DFT results

Task: estimate the r2SCAN result for Sr2PtIn6 (P-3m1).
Answer: volume 26 Å³ per atom

Q: What does GFN1-xTB (tight binding) give for SnSi8C (Cm)?
A: The theoretical band gap is 0.0 eV.

Q: What does r2SCAN give for a neutral Ba-on-La antisite defect in Ba4Mg5La (P4/mmm) (supercell size: 40 atoms)?
A: The mean outward shift of the defect site's first shell of neighbours is 0.175 Å and the largest shift of a host atom is 0.175 Å.

Q: What does r2SCAN give for the (110) surface of Au3In3Sn2 (Pmm2) (7.1 Å film)?
A: The density of states within about 0.2 eV of the Fermi level is 0.457 states/eV per atom.